Computed values

Calculations on chalcopyrite ZnSiAs$_{2}$ with r²SCAN+rVV10 with independent particles and HSE06's gap, where absorption reaches 1 per μm (remark: 0.51 eV above the gap) yield an optical absorption edge taken at α = 1 μm⁻¹ of 2.26 eV.

Calculations on Cu2 Ge1 H1 I3 Si1 (P3m1) with r²SCAN with independent particles and HSE06's gap, where absorption reaches 1 per μm (remark: by direct transitions alone, 0.03 eV above the indirect gap) yield an optical absorption edge taken at α = 1 μm⁻¹ of 1.39 eV.

Calculations on Ca1 Cu3 O4 (Pm$\bar{3}$n) with r²SCAN+U with independent particles and r²SCAN+U's gap, where absorption reaches 1 per μm (remark: by direct transitions alone, 0.42 eV above the indirect gap) yield an optical absorption edge taken at α = 1 μm⁻¹ of 1.25 eV.

Calculations on Al1 B1 O3 (P2$_{1}$/c) (gap: HSE06, wavelength: 455, thickness: 500) with r²SCAN with independent particles and HSE06's gap, where absorption reaches 1 per μm (remark: 0.62 eV above the gap) yield an optical absorption edge taken at α = 1 μm⁻¹ of 8.94 eV.

With r²SCAN+rVV10 with independent particles and HSE06's gap, where absorption reaches 1 per μm, we obtain for Cu3 Na3 S2 Se1 (Cmcm) an optical absorption edge taken at α = 1 μm⁻¹ of 1.47 eV.

With r²SCAN+U with independent particles and r²SCAN+U's gap, where absorption reaches 1 per μm, we obtain for Ni1 O3 Pd1 (R$\bar{3}$) (gap: own, wavelength: 496, thickness: 200) (remark: by direct transitions alone, 0.14 eV above the indirect gap) an optical absorption edge taken at α = 1 μm⁻¹ of 1.85 eV.

With r²SCAN with independent particles and HSE06's gap, where absorption reaches 1 per μm, we obtain for ordered TlTa$_{0.5}$Nb$_{0.5}$O$_{3}$ (Imma) (remark: by direct transitions alone, 0.98 eV above the indirect gap) an optical absorption edge taken at α = 1 μm⁻¹ of 1.98 eV.

With r²SCAN+U with independent particles and r²SCAN+U's gap, where absorption reaches 1 per μm, we obtain for FeVO3 (R3c) (remark: by direct transitions alone, 0.22 eV above the indirect gap) an optical absorption edge taken at α = 1 μm⁻¹ of 1.31 eV.

Calculations on LiTiOF3 (Pc) (gap: HSE06, wavelength: 546, thickness: 500) with r²SCAN with independent particles and HSE06's gap, where absorption reaches 1 per μm yield an optical absorption edge taken at α = 1 μm⁻¹ of 4.75 eV.

Calculations on Ba11 O33 Sb6 Zr5 (R3m) with r²SCAN with independent particles and HSE06's gap, where absorption reaches 1 per μm yield an optical absorption edge taken at α = 1 μm⁻¹ of 3.17 eV.

With r²SCAN with independent particles and HSE06's gap, where absorption reaches 1 per μm, we obtain for O26 Sn4 Ti9 (C2/m) (gap: HSE06, wavelength: 589, thickness: 500) (remark: 0.54 eV above the gap) an optical absorption edge taken at α = 1 μm⁻¹ of 4.35 eV.

Calculations on Nb1 O4 Sn1 (Cm) with r²SCAN+rVV10 with independent particles and HSE06's gap, where absorption reaches 1 per μm (remark: by direct transitions alone, 0.42 eV above the indirect gap) yield an optical absorption edge taken at α = 1 μm⁻¹ of 2.31 eV.

Calculations on Ba3 N1 Nb5 O14 (Pc) (gap: own, wavelength: 589, thickness: 500) with r²SCAN with independent particles and r²SCANh's gap, where absorption reaches 1 per μm (remark: 0.52 eV above the gap) yield an optical absorption edge taken at α = 1 μm⁻¹ of 2.73 eV.

With r²SCAN+U with independent particles and r²SCAN+U's gap, where absorption reaches 1 per μm, we obtain for Ag1 Cu1 O4 Sr2 (C2/m) (remark: by direct transitions alone, 0.03 eV above the indirect gap) an optical absorption edge taken at α = 1 μm⁻¹ of 0.56 eV.

Calculations on GeSe2 (P42/nmc) with r²SCAN with independent particles and HSE06's gap, where absorption reaches 1 per μm (remark: by direct transitions alone, 0.20 eV above the indirect gap) yield an optical absorption edge taken at α = 1 μm⁻¹ of 1.28 eV.

With r²SCAN with independent particles and G0W0's gap, where absorption reaches 1 per μm, we obtain for Cl3 O3 Ta2 (P4/mmm) (gap: G0W0, wavelength: 589, thickness: 500) (remark: by direct transitions alone, 0.10 eV above the indirect gap) an optical absorption edge taken at α = 1 μm⁻¹ of 2.74 eV.

Calculations on Zr12O23 (P1) (gap: G0W0, wavelength: 230, thickness: 500) with r²SCAN with independent particles and G0W0's gap, where absorption reaches 1 per μm (remark: by direct transitions alone, 0.13 eV above the indirect gap) yield an optical absorption edge taken at α = 1 μm⁻¹ of 2.63 eV.

With r²SCAN with independent particles and G0W0's gap, where absorption reaches 1 per μm, we obtain for tetragonal ZrOS (P4/nmm) (gap: G0W0, wavelength: 193, thickness: 500) (remark: 0.77 eV above the gap) an optical absorption edge taken at α = 1 μm⁻¹ of 2.57 eV.

With r²SCAN with independent particles and HSE06's gap, where absorption reaches 1 per μm, we obtain for Ba6 O11 Pd1 Ti2 (Immm) (gap: HSE06, wavelength: 589, thickness: 500) (remark: by direct transitions alone, 1.22 eV above the indirect gap) an optical absorption edge taken at α = 1 μm⁻¹ of 3.12 eV.

With r²SCAN with independent particles and HSE06's gap, where absorption reaches 1 per μm, we obtain for Cu1 Mo2 Nb1 Se6 (Cmc2$_{1}$) (gap: HSE06, wavelength: 248, thickness: 500) (remark: 0.32 eV above the gap) an optical absorption edge taken at α = 1 μm⁻¹ of 1.43 eV.

With r²SCAN with independent particles and HSE06's gap, where absorption reaches 1 per μm, we obtain for Hg2 O4 W1 (P2$_{1}$/c) (remark: by direct transitions alone, 0.18 eV above the indirect gap) an optical absorption edge taken at α = 1 μm⁻¹ of 3.77 eV.

Calculations on ordered BaHf$_{0.25}$Ti$_{0.75}$O$_{3}$ (I4mm) with r²SCAN with independent particles and HSE06's gap, where absorption reaches 1 per μm (remark: by direct transitions alone, 0.34 eV above the indirect gap) yield an optical absorption edge taken at α = 1 μm⁻¹ of 3.98 eV.

Calculations on F4 Fe1 (Fdd2) (gap: HSE06, wavelength: 193, thickness: 500) with r²SCAN+U with independent particles and HSE06's gap, where absorption reaches 1 per μm (remark: by direct transitions alone, 0.14 eV above the indirect gap) yield an optical absorption edge taken at α = 1 μm⁻¹ of 3.50 eV.

With r²SCAN with independent particles and HSE06's gap, where absorption reaches 1 per μm, we obtain for La2 O11 Ti4 (P2$_{1}$) (gap: HSE06, wavelength: 589, thickness: 500) (remark: by direct transitions alone, 0.06 eV above the indirect gap) an optical absorption edge taken at α = 1 μm⁻¹ of 3.91 eV.

With r²SCAN+U with independent particles and r²SCAN+U's gap, where absorption reaches 1 per μm, we obtain for Cu1 Fe1 O5 P1 (Pnma) (gap: own, wavelength: 589, thickness: 30) (remark: 0.37 eV above the gap) an optical absorption edge taken at α = 1 μm⁻¹ of 1.79 eV.

With r²SCAN+U with independent particles and HSE06's gap, where absorption reaches 1 per μm, we obtain for Nb2V4O9 (P-3c1) (gap: HSE06, wavelength: 589, thickness: 30) (remark: by direct transitions alone, 0.05 eV above the indirect gap) an optical absorption edge taken at α = 1 μm⁻¹ of 1.41 eV.

Calculations on As1 Mg2 N3 (Cmc2$_{1}$) with r²SCAN with independent particles and HSE06's gap, where absorption reaches 1 per μm (remark: by direct transitions alone, 0.19 eV above the indirect gap) yield an optical absorption edge taken at α = 1 μm⁻¹ of 4.35 eV.

Calculations on Zn3SnGeTe5 (R3m) with r²SCAN with independent particles and HSE06's gap, where absorption reaches 1 per μm (remark: by direct transitions alone, 0.15 eV above the indirect gap) yield an optical absorption edge taken at α = 1 μm⁻¹ of 1.46 eV.

Calculations on GaSe (Pnnm) with r²SCAN with independent particles and HSE06's gap, where absorption reaches 1 per μm (remark: by direct transitions alone, 0.33 eV above the indirect gap) yield an optical absorption edge taken at α = 1 μm⁻¹ of 2.30 eV.

With r²SCAN+U with independent particles and r²SCAN+U's gap, where absorption reaches 1 per μm, we obtain for O5 Ti3 (C2/m) (remark: 0.38 eV above the gap) an optical absorption edge taken at α = 1 μm⁻¹ of 0.95 eV.

Calculations on ordered Ga$_{0.5}$Al$_{0.5}$N (Pmc2$_{1}$) (gap: HSE06, wavelength: 589, thickness: 500) with r²SCAN with independent particles and HSE06's gap, where absorption reaches 1 per μm yield an optical absorption edge taken at α = 1 μm⁻¹ of 4.40 eV.

With r²SCAN with independent particles and HSE06's gap, where absorption reaches 1 per μm, we obtain for Bi1 Nb1 O4 (C2/c) (gap: HSE06, wavelength: 450, thickness: 500) (remark: by direct transitions alone, 0.10 eV above the indirect gap) an optical absorption edge taken at α = 1 μm⁻¹ of 3.81 eV.